{"formula": "gadolinium rhodium chloride GdRhCl6", "sg": "C2", "xc": "r2SCAN+rVV10 shifted to the HSE06 gap", "n (λ = 589 nm, E nearly ⊥ ab)": 2.00, "n(589 nm) at 6° from the a axis": 2.05, "index of refraction for b-polarized light (589 nm)": 2.05}
{"formula": "KLi3FeC6O12", "sg": "C2/c", "xc": "r2SCAN+U shifted to the HSE06 gap", "n(589 nm) at 33° from the a axis": 1.52, "index of refraction for b-polarized light (589 nm)": 1.66, "refractive index (589 nm, 38° from c)": 1.66}
{"formula": "potassium thallium zinc chloride KTlZn2Cl8", "sg": "C2/m", "xc": "r2SCAN+rVV10 shifted to the HSE06 gap", "index of refraction for b-polarized light (589 nm)": 1.89, "index of refraction for 589 nm light polarized perpendicular to the bc-plane": 1.90, "nc(589 nm)": 1.94}
{"formula": "AgBiS2O8", "sg": "R-3", "xc": "r2SCAN shifted to the HSE06 gap", "refractive index for 589 nm light polarised normal to the c axis": 1.86, "nc(589 nm)": 1.88}
{"formula": "AuAsF7", "sg": "Imma", "xc": "r2SCAN shifted to the HSE06 gap", "RI at 589 nm (along a)": 1.92, "index of refraction for b-polarized light (589 nm)": 1.50, "nc(589 nm)": 1.52}
{"formula": "RbCeSn2Cl8", "sg": "C2/m", "xc": "r2SCAN+U shifted to the HSE06 gap", "RI at 589 nm (along a)": 1.69, "refractive index at 589 nm normal to the ab plane": 1.73, "index of refraction for b-polarized light (589 nm)": 1.75}
{"formula": "C34H22S4", "sg": "C2/m", "xc": "r2SCAN+rVV10 shifted to the HSE06 gap", "refractive index (589 nm, 34° from c)": 3.32, "index of refraction for b-polarized light (589 nm)": 0.03, "n(589 nm) at 24° from the a axis": 1.69}
{"formula": "cesium zirconium phosphate", "sg": "R-3c", "xc": "r2SCAN shifted to the HSE06 gap", "refractive index for 589 nm light polarised normal to the c axis": 1.70, "nc(589 nm)": 1.73}
{"formula": "rubidium strontium ruthenium oxide Rb2SrRu2O7", "sg": "I4/mmm", "xc": "r2SCAN shifted to the HSE06 gap", "refractive index for 589 nm light polarised normal to the c axis": 3.33, "nc(589 nm)": 2.76}
{"formula": "C24H40N2O12", "sg": "P-1", "xc": "r2SCAN+rVV10 shifted to the HSE06 gap", "refractive index for 589 nm light polarised at an angle of 34° to the b-axis": 1.57, "refractive index (589 nm, 40° from c)": 1.69, "n(589 nm) at 51° from the a axis": 1.81}
{"formula": "silver chromium bromide AgCrBr4", "sg": "P2/m", "xc": "r2SCAN+U+rVV10 shifted to the HSE06 gap", "n(589 nm) at 24° from the a axis": 2.70, "refractive index (589 nm, 25° from c)": 2.34, "index of refraction for b-polarized light (589 nm)": 2.63}
{"formula": "MnNa4Cl6F", "sg": "I-4m2", "xc": "r2SCAN+U+rVV10 shifted to the HSE06 gap", "refractive index for 589 nm light polarised normal to the c axis": 1.72, "nc(589 nm)": 2.06}
{"formula": "lithium silver bismuth sulfide LiAg2Bi3S6", "sg": "C2/m", "xc": "r2SCAN shifted to the HSE06 gap", "n(589 nm) at 33° from the a axis": 4.09, "refractive index (589 nm, 44° from c)": 4.51, "index of refraction for b-polarized light (589 nm)": 4.71}
{"formula": "TlPbBiS3", "sg": "P21/m", "xc": "r2SCAN+rVV10 shifted to the HSE06 gap", "refractive index (589 nm, 6° from c)": 4.21, "index of refraction for b-polarized light (589 nm)": 4.33, "n(589 nm) nearly ⊥ bc": 4.54}
{"formula": "K3NpSb2Te6", "sg": "C2/m", "xc": "r2SCAN+rVV10 shifted to the HSE06 gap", "refractive index at 589 nm normal to the ab plane": 3.25, "refractive index for 589 nm light polarised at an angle of 8° to the b-axis": 4.18, "n(589 nm) at 8° from the a axis": 4.22}
{"formula": "K2AgGa3F12", "sg": "R-3m", "xc": "r2SCAN shifted to the HSE06 gap", "refractive index for 589 nm light polarised normal to the c axis": 1.44, "nc(589 nm)": 1.46}
{"formula": "C13H21Cl2Ir", "sg": "P-1", "xc": "r2SCAN+rVV10 shifted to the HSE06 gap", "n(589 nm) at 40° from the a axis": 1.76, "refractive index for 589 nm light polarised at an angle of 44° to the b-axis": 1.78, "refractive index for 589 nm light polarised at an angle of 46° to the b-axis": 1.88}
{"formula": "yttrium bismuth oxide Y3BiO6", "sg": "Cmc21", "xc": "r2SCAN shifted to the HSE06 gap+SOC", "RI at 589 nm (along a)": 2.26, "index of refraction for b-polarized light (589 nm)": 2.35, "nc(589 nm)": 2.37}
{"formula": "rubidium cerium promethium sulfide Rb2CePmS4", "sg": "P2/m", "xc": "r2SCAN+rVV10 shifted to the HSE06 gap", "refractive index at 589 nm normal to the ab plane": 1.99, "index of refraction for b-polarized light (589 nm)": 2.09, "RI at 589 nm (along a)": 2.09}
{"formula": "manganese tin sulfide Mn2SnS4", "sg": "Cmmm", "xc": "r2SCAN shifted to the HSE06 gap", "RI at 589 nm (along a)": 2.75, "index of refraction for b-polarized light (589 nm)": 2.79, "nc(589 nm)": 2.82}
{"formula": "manganese palladium oxide MnPdO6", "sg": "P1", "xc": "r2SCAN+rVV10 shifted to the HSE06 gap", "n(589 nm) at 37° from the a axis": 3.66, "refractive index (589 nm, 42° from c)": 3.84, "refractive index for 589 nm light polarised at an angle of 56° to the b-axis": 4.65}
{"formula": "bismuth zinc titanate", "sg": "Amm2", "xc": "r2SCAN shifted to the HSE06 gap+SOC", "RI at 589 nm (along a)": 2.43, "index of refraction for b-polarized light (589 nm)": 2.38, "nc(589 nm)": 2.19}
{"formula": "tantalum pentoxide", "sg": "C2/m", "xc": "r2SCAN+rVV10 shifted to the HSE06 gap", "index of refraction for b-polarized light (589 nm)": 2.04, "RI at 589 nm (along a)": 2.05, "nc(589 nm)": 2.34, "expt.": "Ta2O5 (phase not stated): refractive index 2.24 (single crystal, at 514.5 nm)"}
{"formula": "Sr2Ge2S5", "sg": "P21/c", "xc": "r2SCAN shifted to the HSE06 gap", "refractive index (589 nm, 8° from c)": 2.45, "index of refraction for b-polarized light (589 nm)": 2.48, "n(589 nm) nearly ⊥ bc": 2.49}
{"formula": "lanthanum cobalt aluminum sulfide La3CoAlS7", "sg": "P63", "xc": "r2SCAN shifted to the HSE06 gap", "refractive index for 589 nm light polarised normal to the c axis": 2.46, "nc(589 nm)": 2.47}
{"formula": "silver lead copper fluoride Ag2PbCuF8", "sg": "P-1", "xc": "r2SCAN shifted to the HSE06 gap", "refractive index (589 nm, 38° from c)": 2.14, "n(589 nm) at 35° from the a axis": 1.98, "refractive index for 589 nm light polarised at an angle of 31° to the b-axis": 6.81}
{"formula": "radium manganese tantalum oxide Ra3MnTa2O9", "sg": "P-3m1", "xc": "r2SCAN+U shifted to the HSE06 gap", "refractive index for 589 nm light polarised normal to the c axis": 2.13, "nc(589 nm)": 2.11}
{"formula": "sulfur", "sg": "C2221", "xc": "r2SCAN+rVV10 shifted to the HSE06 gap", "RI at 589 nm (along a)": 2.43, "index of refraction for b-polarized light (589 nm)": 2.29, "nc(589 nm)": 2.98, "expt.": "S (Fddd): refractive index 2 (optical frequencies); S (orthorhombic, Fddd): refractive index 2.04 (at 589 nm)"}
{"formula": "LiAgCu2O2", "sg": "Ibam", "xc": "r2SCAN shifted to the HSE06 gap", "RI at 589 nm (along a)": 2.76, "index of refraction for b-polarized light (589 nm)": 2.75, "nc(589 nm)": 3.02}
{"formula": "potassium barium niobium oxide KBa2Nb3O10", "sg": "P4/mmm", "xc": "r2SCAN shifted to the HSE06 gap", "refractive index for 589 nm light polarised normal to the c axis": 2.11, "nc(589 nm)": 2.12}
{"formula": "AcHAt2", "sg": "R3m", "xc": "r2SCAN+rVV10 shifted to the HSE06 gap", "refractive index for 589 nm light polarised normal to the c axis": 2.39, "nc(589 nm)": 2.42}
{"formula": "potassium thallium rhodium chloride K2TlRhCl8", "sg": "P2/m", "xc": "r2SCAN+rVV10 shifted to the HSE06 gap", "n(589 nm) at 38° from the a axis": 1.91, "refractive index (589 nm, 38° from c)": 2.01, "index of refraction for b-polarized light (589 nm)": 2.18}